Compound, System, Functional, Remark, Result
"SiOCH, modeled as methylated amorphous SiO2 with 2.8 Si-CH3 and 1.4 OH per nm²", "reaction BuSH → SBu* + H* (by S-H scission, opening one of the surface's Si-O bonds; BuSH = butanethiol), lateral cell area: 1.45 nm²", rev-vdW-DF2//r²SCAN+rVV10, not checked against measurements; one patch of a glass that a learned potential made; the slab may have a lower form, reaction energy (from the separated reactants to the adsorbed products) -0.23 eV
diamond cubic silicon, "point defect Y(i), net magnetization 2 μB (q = +1), 3 μB (q = 0)", HISS, the spin is unsure; such values missed their lab check, vertical emission energy if radiative (electron capture at charge +1) 0.17 eV; vertical photoionization energy (electron release from charge 0) 0.29 eV; vertical emission energy if radiative (hole capture at charge 0) 1.13 eV; vertical photoionization energy (hole release from charge +1) 1.25 eV
CCCHCC* → CHCC* + C2* on Al/Rh-terminated RhAl(110), -, RPBE//rev-vdW-DF2, not checked against measurements, reaction energy (each species adsorbed separately) 0.91 eV
oxygen vacancy in amorphous In–Ga–Zn–O (In:Ga:Zn = 4:2:3), "Fermi energy at EC, chemical potential set by ½O2", HSE06, a learned potential made the glass; not checked against measurements, standard deviation over samples of the formation energy at the most stable site (charge +2) 0.12 eV; standard deviation over samples of the formation energy at the most stable site (charge 0) 0.23 eV
gaseous IrOBr4, name: tetrabromooxoiridium, ωB97M-V//ωB97X-D3(BJ), not checked against measurements, adiabatic ionization energy (the cation is rearranged) 9.17 eV; vertical electron affinity 4.03 eV; adiabatic electron affinity 4.61 eV; anion vertical detachment energy 5.01 eV
bare RuAl(110), "Si atom (in H4NSi3; bonded to 2 H and N, and to Ru of the surface) of reacted trisilylamine (split into H4NSi3 (on Al and Ru) and 5 × H (on Ru)), coverage 1.00 per nm²", RPBE ΔSCF on r²SCAN+rVV10 geometries, not checked against measurements; other products may be lower, "core-level Si 2p3/2 binding-energy shift (relative to Si bonded to 3 H and N in gaseous SiH3(NSi2H6), after adding the adsorbate-free surface's work function) -3.11 eV"
second Si–N cleavage intermediate of SiH(OH)2-NHSiH3 (SiN_x cluster model) in water with OH⁻ as the attacking species, "3 further explicit waters, etchant at 1 mol/L, associative path; at this point: adduct", ωB97M-V/SMD//B3LYP-D4, -, Si-N Wiberg bond order (bond to the leaving group) 0.34; intrinsic atomic orbital charge on the central Si 1.62 e; intrinsic atomic orbital charge on the leaving N -0.96 e
amorphous InGaZnO4 of low density (4.75 g/cm³), "Ga atom (bonded to 4 O; 3.99 Å from the defect) at interstitial H (charge +1; as a hydroxyl; nearest metals Ga at 2.4 Å, Ga at 2.6 Å, Zn at 2.7 Å, Zn at 2.9 Å and In at 3.2 Å)", r²SCAN, "not checked against measurements; a learned potential made the glass; without the cell's charged background, about 0.2 eV higher per unit of positive charge; with the core hole its sign may differ", initial-state Ga 1s binding-energy shift (relative to its element's mean in the defect-free film) 0.83 eV; initial-state Ga 1s binding-energy shift (relative to the same atom without the defect) 0.13 eV